Simulation summary

According to HSE06 ΔSCF on r2SCAN geometries, Al substituting for Y in cubic Y2O3 (charge 0, on the Y site with 6 O at 2.25 to 2.33 Å, atom: Y with 6 O at 2.22 to 2.45 Å, 3.9 Å from the defect) (remark: such values missed their lab check, which had only other elements) has an yttrium 3d core-electron binding energy minus its value at the same site in the defect-free lattice of 0.31 eV and an Y 3d core-level shift with respect to the site-averaged pristine bulk value of 0.29 eV.